DFT results

| crystal | system | method | remark | result |
|---|---|---|---|---|
| isolated As⁰–Bi⁰ atom pair | lowest electronic state found, classical scattering, repulsive part of the potential, vs. center-of-mass energy | scalar-relativistic MP2 | not checked against measurements | momentum-transfer cross section (at 100 eV) 5.13 Å²; momentum-transfer cross section (at 300 eV) 3.32 Å² |
| an isolated pair of neutral Ga and Ta atoms | lowest electronic state found, classical scattering by the repulsive part of the potential, by centre-of-mass energy | scalar-relativistic r²SCAN | not checked against measurements | momentum-transfer cross section (at 100 eV) 4.46 Å²; momentum-transfer cross section (at 300 eV) 2.85 Å²; momentum-transfer cross section (at 1000 eV) 1.63 Å²; momentum-transfer cross section (at 3000 eV) 0.918 Å² |